Computed values

CoPt7 (space group Fm-3m), Mn substituting for Co, 1 in 4 / r2SCAN / largest local spin magnetic moment μ_spin: 4.266 Bohr magnetons
CaCo3V4O12 (space group Im-3) / HSE06 (remark: doubtful: the run may have ended in a false, metastable or unconverged electronic or spin state) / largest local spin magnetic moment μ_spin: 1.102 Bohr magnetons
CeTeCl (space group P4/nmm), (001) surface, 8.1 Å film / HISS / largest local spin magnetic moment μ_spin: 0.990 Bohr magnetons
monoclinic Ca₂CrNbO₆ (space group P2₁/c, no. 14), (010)-oriented surface, 11.0 Å film / HSE06 (remark: not the ground state) / largest local spin magnetic moment μ_spin: 2.557 Bohr magnetons
triclinic NiV₂F₁₂ (space group P1̄, no. 2), atomically thin sheet, 1 layer / HSE06 / largest local spin magnetic moment μ_spin: 1.795 Bohr magnetons
tetragonal Hf₂CoN₂ (space group I4/mmm, no. 139), (001)-oriented surface, 5.8 Å film / PBEsol / largest local spin magnetic moment μ_spin: 0.789 Bohr magnetons
monoclinic Ca₂FeReO₆ (space group P2₁/c, no. 14), (010)-oriented surface, 5.5 Å film / LDA / largest local spin magnetic moment μ_spin: 3.009 Bohr magnetons
monoclinic Li₅RuO₄ (space group C2/m, no. 12) / PBEsol+SOC / largest local spin magnetic moment μ_spin: 2.134 Bohr magnetons / maximum absolute site-resolved orbital moment m_orb: 0.093 Bohr magnetons
monoclinic NiVO₄ (space group C2/c, no. 15), (110)-oriented surface, 9.0 Å film / EV93 / largest local spin magnetic moment μ_spin: 1.606 Bohr magnetons
rhombohedral CoSnF₆ (space group R3̄, no. 148) / LDA / largest local spin magnetic moment μ_spin: 2.751 Bohr magnetons
monoclinic LiMnF₄ (space group P2₁/c, no. 14) / r²SCAN+rVV10 / largest local spin magnetic moment μ_spin: 3.424 Bohr magnetons
monoclinic ZrVS₂Se₂ (space group P2/m, no. 10), atomically thin sheet, 1 layer / HSE12 / largest local spin magnetic moment μ_spin: 1.700 Bohr magnetons